r2SCAN, with a whole hole predicts that SrP [P-62m] (element: P, hole: whole) has a first inflection of the P K edge with a whole hole of 2142.2 eV, a first peak of the P K edge with a whole hole of 2142.8 eV, a cross-section at the first peak of the P K edge with a whole hole of 0.117 Mb and a tallest peak of the P K edge with a whole hole of 2148.5 eV.